Computed values

We ran GGA-PBEsol on FeNi₇ (C2/m) and found that its mean distance from the Fe site to its 12 nearest neighbours is 2.457 Å.
When PtPdFe₂ (C2/m) is calculated with GGA-PBEsol, the mean distance from the Fe site to its 12 nearest neighbours is 2.665 Å.